Calculated properties

compound, system, method, remark, "core-level N 1s binding energy (from the vacuum level of the adsorbate-free surface, calibrated to one measured line) [eV]", core-level N 1s binding-energy shift (relative to the substrate's own line) [eV]
bare β-Si3N4(0001), "surface N atom (bonded to 2 Si, and to In of the adsorbate; 0.3 Å below the adsorbate-free surface's top heavy atom; one of 3 alike) beside reacted InMe3 (split into In (on N) and 3 × CH3 (on Si)), coverage 0.67 per nm²", PBEsol ΔSCF on r2SCAN+rVV10 geometries, "its lab check passed, but had no case like this; the surface is metastable, as it has a lower form; other products may be lower", 402.41, -0.40